Co3Hf2Y2 (space group #166); SevenNet-0 (machine-learned potential) (remark: doubtful: it relaxed to a cell whose proportions differ from the given one's by over 8%); lowest optical phonon at the zone centre (negative if imaginary) 73.53 cm⁻¹
BaHfSb2O8 (space group C2/m), +0.75% biaxial strain in the (001) plane; MACE-MPA-0+D3(BJ) (machine-learned potential); volume 17.4 Å³ per atom